DFT results

compound & symmetry & functional & result \\
\hline
SrYSb & I4/mmm & r2SCAN+rVV10 & absolute value of the spin moment μ_S at the Y site (SOC included) 0.38 Bohr magnetons; total spin moment (SOC included) 0.76 μB per formula unit \\
Li₃CeCl₇ & Cm & r2SCAN+rVV10 & calculated minimum direct energy gap 1.41 eV \\
ZrAsS & Immm & DFT (r2SCAN) & bulk elastic modulus 107 GPa \\
Pt₅Zn₄Al & P4/mmm & DFT (r2SCAN) & ρ × λ (worst axis) 14.3 ×10⁻¹⁶ Ω m² \\
Y₆P₃TeSe₂ & C2/m & DFT (r2SCAN) & reflectance dip wavelength 650 nm; dip reflectance 13 % \\
Cs₃InBi₂ & Ibam & r2SCAN+rVV10 & electron density-of-states effective mass 0.14 m₀; CB effective density of states at 300 K 1.3e+18 cm⁻³; energy separation to the next conduction band 0.80 eV; hole effective mass m_p* 1.5 m₀; effective hole mass for density of states calculations 2.4 m₀; effective density of states for holes at T = 300 K 9.3e+19 cm⁻³ \\
MgInMoF₆ & P-31c & r2SCAN+U & effective density of states for holes at T = 300 K 9.3e+19 cm⁻³; spacing between the uppermost valence band and the next one of like spin 0.12 eV; energy spacing ΔE between the α- and β-spin valence-band tops 0.42 eV \\
Mg2Ir3Sn & Cmmm & DFT (r2SCAN) & electric field gradient V_zz at Mg -0.30 ×10²¹ V/m²; asymmetry parameter of the electric field gradient at Mg 0.51; modulus of the magnesium nuclear quadrupole coupling e²Qq/h 1.44 MHz; maximum magnesium nuclear quadrupole resonance (NQR) frequency 0.412 MHz; electric field gradient V_zz at Sn 5.49 ×10²¹ V/m²; asymmetry parameter of the electric field gradient at Sn 0.59 \\